When extra O atom at an interstitial site near the amorphous Al2O3/amorphous In3GaZn2O8 interface (in a-Al2O3, 2.3 Å from interface 1, bonded to 2 O when q = +2 and to 1 Al + 1 In + 1 Zn when q = -2) is calculated with hybrid DFT (HSE06) (remark: one site in one model; the defect moves or rebonds away from this site; its depth differs with its charge; this method missed its lab check; includes rebonding), the mass-weighted displacement ΔQ between the charge states (0/-2) is 18.8 amu^½ Å. When H transfer to the surface (SiHCl3* → SiCl3* + H*) on the Si-terminated TaSi2(10-12) slab with a preadsorbed F layer of 15.7 atoms nm⁻² (cell cross-section 1.53 nm^2) is calculated with harmonic transition-state theory on RPBE//rev-vdW-DF2 (remark: the layer has a lower arrangement that the search missed; the surface itself rearranges; counts from the reactant's rearranged layer; the top may be too high, as its layer is in a higher form than the reactant's; the search may have missed a lower arrangement of the layer; may include a further rebuilding of the surface; may be too fast, as any rise to the separated fragments isn't counted), the log10 of the reaction probability per collision from the gas (300 °C, if the layer doesn't block it) is -26.9. When water attack on cluster-modeled SiO2 (SiF3-OSi(OH)3) with Si-O bond rupture in aqueous solution (without additional explicit water molecules, etchant 1 mol L⁻¹, associative route) is calculated with B3LYP-D4/C-PCM (remark: this method missed its lab check), the Gibbs energy rise at 25 °C (between the two points that set ωB97M-V's barrier) is 118.1 kJ/mol. We ran r2SCAN molecular dynamics on the recoil ejection of Zr from the surface of hydroxylated m-ZrO2 (-111) bearing 4.5 bridge-bonded OH groups per nm² (PKA: Zr with 6 Zr–O bonds to the surface, depth from topmost atom: 2.05 Å, direction: outward normal, cell: 1.33 nm², temperature: 0 K) (remark: not checked against measurements; the free atom's calculated spin isn't the real one's) and found that its outward kinetic energy left to the ZrO2 once it has escaped (estimated after a recoil of 24.27 eV) is 1.07 eV, its outward kinetic energy left to the ZrO2 once it has escaped (estimated after a recoil of 26.88 eV) is 3.09 eV and its outward kinetic energy left to the ZrO2 once it has escaped (estimated after a recoil of 33.11 eV) is 8.07 eV. When an O atom (bonded to 2 Ga and 2 Zn; 3.71 Å from the defect) at interstitial H (charge -1; as H on metal; nearest metals Ga at 1.6 Å, Zn at 2.2 Å, Ga at 2.5 Å, Zn at 2.9 Å and Zn at 3.0 Å) in Ga-Zn-O in the amorphous phase (Ga:Zn at. ratio 1:1) is calculated with DFT (r2SCAN) (remark: not checked against measurements; a learned potential made the glass; usually not the lowest form at this charge; without the cell's charged background, about 0.2 eV higher per unit of positive charge; with the core hole its sign may differ), the initial-state O 1s binding-energy shift (relative to its element's mean in the defect-free film) is 0.07 eV and the initial-state O 1s binding-energy shift (relative to the same atom without the defect) is 0.07 eV. When Ni_Ti in rutile O2Ti (charge -1, spin 1/2, about C2h symmetry, nucleus: Ni with 6 O at 1.91 to 2.05 Å, part of the defect and with the most spin) is calculated with PBEsol on HSE06 geometries (remark: transition-metal guests' couplings missed their lab check; much of the isotropic part may be the PAW potential's error; the orbital term is left out, and may be large), the isotropic ⁶¹Ni hyperfine coupling a is 34.7 MHz. We ran transition-state theory on rev-vdW-DF2//r2SCAN+rVV10 on the reaction O-H* + AsCl3 → O-AsCl2* + HCl (first ligand exchange) on low-cristobalite SiO2(101) carrying 4.9 single (Q³) SiOH groups per 100 Å² (slab area 1.63 nm² per cell) (remark: r2SCAN+rVV10 missed its lab check on barriers) and found that its log10 of the rate of crossing the barrier in s⁻¹ (from the gas at 1 Torr, per free site, 100 °C) is -5.0, its log10 of the rate of crossing the barrier in s⁻¹ (from the gas at 1 Torr, per free site, 200 °C) is -3.9, its log10 of the rate of crossing the barrier in s⁻¹ (from the gas at 1 Torr, per free site, 300 °C) is -3.1, its log10 of the rate of crossing the barrier in s⁻¹ (from the gas at 1 Torr, per free site, 400 °C) is -2.6, its log10 of the rate constant of crossing the barrier in s⁻¹ (from the adsorbed state, 100 °C) is 0.3 and its log10 of the rate constant of crossing the barrier in s⁻¹ (from the adsorbed state, 200 °C) is 2.7. When Si on Y's site next to a vacancy of O in cubic Y2O3 [Ia-3] (charge +2, spin 1/2, on the Y site with 6 O at a mean 2.28 Å, about C1 symmetry, nucleus: O with 4 Y at 2.20 to 2.36 Å, 6.06 Å from the atom with the most spin) is calculated with hybrid DFT (HSE06), the principal ¹⁷O hyperfine value (smallest in size) is -9.16 MHz, the principal ¹⁷O hyperfine value (middle in size) is -9.21 MHz, the principal ¹⁷O hyperfine value (largest in size) is -13.3 MHz and the core-polarization part of the isotropic ¹⁷O hyperfine coupling is 0.90 MHz. We ran DD-r2SCAN on a vanadium atom occupying an aluminum lattice site in AlN (aluminum nitride) (spin state with total moment 0 μB for defect charge +2 and 1 μB for defect charge +1) and found that its transition level above valence band (+2/+1) is 1.64 eV and its transition level below conduction band (+2/+1) is 5.01 eV. We ran r2SCAN molecular dynamics on the recoil ejection of Hf from the surface of bare (-111)-oriented monoclinic HfO2 surface (kick 50° from the outward normal at a random open azimuth to the Hf atom, which has 6 Hf-O bonds to the surface and lies 0.91 Å below the highest atom, 1.31 nm² cell at 0 K, one trajectory after a recoil of 37.87 eV, the departing fragment being the kicked atoms with any ligands that hung on them, less any that have broken away) and found that its force pulling the departing fragment back (at 12.81 fs) is 3.63 eV/Å, its force pulling the departing fragment back (at 25.45 fs) is 3.28 eV/Å, its force pulling the departing fragment back (at 39.56 fs) is 4.90 eV/Å, its force pulling the departing fragment back (at 55.5 fs) is 4.12 eV/Å, its force pulling the departing fragment back (at 73.73 fs) is 0.48 eV/Å and its force pulling the departing fragment back (at 91.53 fs) is 3.08 eV/Å. When interstitial Co in densified vitreous SiO2 (most stable site in each amorphous cell, cell-averaged) is calculated with DD-PBE0 on r2SCAN geometries (remark: not checked against measurements; the glass is a bond-switching model), the transition level above valence band (+2/+1) is 5.15 eV, the transition level above valence band (+1/0) is 6.25 eV and the transition level above valence band (0/-1) is 8.02 eV. When the reaction N-H* + AlH3(NMe3) → N-AlH2(NMe3)* + H2 (first ligand exchange) on β-Si3N4(0001) surface with 6.0 NH2/nm² and 6.0 NH/nm² (slab area 1.50 nm² per cell) is calculated with HSE06-D3(BJ)//r2SCAN+rVV10 (remark: r2SCAN+rVV10 missed its lab check on barriers), the activation barrier (from the adsorbed state) is 1.13 eV, the transition-state energy (relative to the separated reactants) is 0.24 eV and the reverse barrier (from the adsorbed products) is 1.41 eV. When substitutional Ta on the Si site at the Si-terminated CoSi2(111)/β-Si3N4(0001) coincidence interface (areal solute density 1/0.49 nm⁻², commensurate 4:1 surface cells, θ = 0°, ε(Si3N4) = -1.2%, -1.2%) is calculated with DFT (r2SCAN) (remark: not checked against measurements; an idealized interface, with no sites tried inside the Si3N4; depends on the coverage, as the cell is narrow; the fracture surfaces are metastable; holds only for this coverage, as the guest rebuilds the face; includes a transfer of charge that parted faces wouldn't have), the free-surface segregation energy from a substitutional site in bulk CoSi2 (negative if bound) (solute on the Si3N4 fracture surface) is 0.34 eV. We ran HSE06-D3(BJ)//r2SCAN+rVV10 on the reaction O-H* + O-Y(OH)2* → (O)2Y(OH)* + H2O (condensation; following O-H* + YCp3 → O-Y(C5H5)2* + CpH and then O-Y(C5H5)2* + H2O → O-Y(C5H5)(OH)* + CpH and then O-Y(C5H5)(OH)* + H2O → O-Y(OH)2* + CpH; the grafted Y is bonded to one O and two OH of the surface) on hydroxylated α-Al2O3(0001) (15.3 bridging OH nm⁻²) (slab area 1.37 nm² per cell) and found that its calculated gap of the thin slab with its surface states (before the step) is 5.43 eV, its highest occupied level of the slab (before the step, relative to vacuum) is -6.37 eV, its lowest unoccupied level of the slab (before the step, relative to vacuum) is -0.95 eV, its calculated gap of the thin slab with its surface states (at the transition state) is 5.49 eV, its calculated gap of the thin slab with its surface states (after the step, with any gaseous product gone) is 5.44 eV and its highest occupied level of the slab (after the step, with any gaseous product gone, relative to vacuum) is -6.47 eV. We ran HSE06 ΔSCF on r2SCAN geometries on a Zn atom (with a share of the trapped electrons; neighbours O at 1.91 and 1.96 Å; nearest metal Ga at 2.32 Å; 1.83 Å from the defect) at an O vacancy holding one H (charge -1; as H on metal; the missing O was bonded to 2 Ga and 1 Zn; nearest metals Ga at 1.4 Å, Zn at 1.8 Å, Ga at 2.2 Å, Ga at 3.1 Å and Ga at 3.2 Å) in Ga-Zn-O in the amorphous phase (Ga:Zn at. ratio 2:1) (remark: not checked against measurements; a learned potential made the glass; metals trap two of the electrons; without the cell's charged background, about 0.2 eV higher per unit of positive charge) and found that its core-level Zn 2p binding-energy shift (relative to its element's mean in the defect-free film) is 0.28 eV. When vacancy-assisted lithium migration in ZrC (zirconium carbide) [Fm-3m] (on the Zr sublattice, in a pair with one Zr vacancy) is calculated with optB86b-vdW on r2SCAN geometries (remark: the same calculation in r2SCAN missed its lab check), the activation energy of diffusion at a fixed vacancy concentration is 1.97 eV.